Computed values

formula; system; method; remark; result
(101)-oriented alpha-cristobalite SiO2 with a silanol number of 4.9 OH/nm2 (all single silanols); "reaction O-AlMeCl* + H2O2 → O-AlCl(OOH)* + CH4 (co-reactant's ligand exchange; following O-H* + AlMe2Cl → O-AlMeCl* + CH4; the grafted Al is bonded to one O and one OH of the surface), 1.63 nm² cell"; HSE06-D3(BJ)//r2SCAN+rVV10; not checked against measurements; "pre-reaction adsorption energy (negative = energetically favorable) -0.84 eV; E(separated products) − E(separated reactants) -1.34 eV; energy of the separated products relative to the separated reactants for the best site identified -1.43 eV; reaction energy ΔE from non-interacting reactants to adsorbed products, desorption not included -1.55 eV; energy required to desorb the gaseous product 0.21 eV"
β-Si3N4(0001) with NH2 at 6.0 × 10¹⁴ cm⁻² and NH at 6.0 × 10¹⁴ cm⁻²; reaction N-H* + Al(iBu)3 → N-Al(iBu)2* + isobutane (first ligand exchange), 1.50 nm² cell; rev-vdW-DF2//r2SCAN+rVV10; not checked against measurements; "pre-reaction adsorption energy (negative = energetically favorable) -1.59 eV; E(separated products) − E(separated reactants) -1.45 eV; energy of the separated products relative to the separated reactants for the best site identified -1.70 eV; reaction energy ΔE from non-interacting reactants to adsorbed products, desorption not included -1.74 eV; energy required to desorb the gaseous product 0.29 eV"
dimerized Ge(100)-(2×1) with one SH at the same end of every dimer in the row and one H at the opposite end; etch step (*Ge)2(*GeH)Ge(SH) + HBr(g) → (*Ge)2(*GeH)GeBr + H2S(g) (HBr replacing SH), at the Ge that starts bonded to S at 2.27, Ge at 2.45, Ge at 2.46 and Ge at 2.51 Å, whose 2.27 Å bond breaks, 1.28 nm² cell; rev-vdW-DF2//r2SCAN+rVV10; not checked against measurements; "energy of adsorption before reaction (negative = favourable) -0.39 eV; E(separated products) − E(separated reactants) -0.36 eV; adsorbed product complex energy with respect to the isolated reactants -0.56 eV; E_des of the gaseous product 0.20 eV"
(110) surface of silicon with every outermost atom terminated by a single hydrogen atom; "etch step (*Si)(*SiH)Si(OH)2 + HF(g) → (*SiH)SiF(OH)2 + *SiH (HF breaking the Si-Si back bond; once the site has reacted with 1 H2O), 1.25 nm² cell"; r2SCAN+rVV10; not checked against measurements; "energy of adsorption before reaction (negative = favourable) -0.57 eV; energy of the product state with respect to the non-interacting reactants -2.07 eV"
otherwise clean AlN(10-10) surface; "reaction GaCl3(g) + NH2* → NH(GaCl2)* + HCl(g) (exchange with a surface group; the two bonds swap partners) at a surface Al atom, a neighbouring N bears H, 1.23 nm² cell"; HSE06-D3(BJ)//r2SCAN+rVV10; "not checked against measurements; the reference surface relaxed to a lower form; the surface rearranged as it relaxed"; "ΔE_ads before reaction (negative if bound) -4.09 eV; energy of reaction between isolated reactants and isolated products -1.43 eV"
chlorinated α-Al2O3(0001) with 5.1 terminal Cl/nm² and 5.1 bridging OH/nm²; reaction O-H* + GaMe3 → O-GaMe2* + CH4 (first ligand exchange), 1.37 nm² cell; r2SCAN+rVV10; not checked against measurements; ΔE_ads before reaction (negative if bound) -0.46 eV
hydroxylated monoclinic HfO2(-111), with 2.3 terminal OH, 2.3 bridging OH and 2.3 H2O per nm²; reaction O-H* + MoO2Cl2 → O-MoO2Cl* + HCl (first ligand exchange), 1.31 nm² cell; r2SCAN+rVV10; "not checked against measurements; includes a rearrangement of the surface; other bonds change too"; pre-reaction adsorption energy (negative = energetically favorable) -2.32 eV
a-Ta2O5 with 4.7 OH/nm²; "reaction O-Zr(NMe2)3* + H2O → O-Zr(NMe2)2(OH)* + HNMe2 (co-reactant's ligand exchange; following O-H* + Zr(NMe2)4 → O-Zr(NMe2)3* + HNMe2; the grafted Zr is bonded to two O and one OH of the surface), 1.27 nm² cell"; rev-vdW-DF2//r2SCAN+rVV10; "not checked against measurements; one patch of a glass that a learned potential made; the reference surface relaxed to a lower form; the starting fragment isn't quite the equation's"; "ΔE_ads before reaction (negative if bound) -0.73 eV; ΔE_rxn from the separated reactants to the separated products, at the most favourable site found -0.69 eV"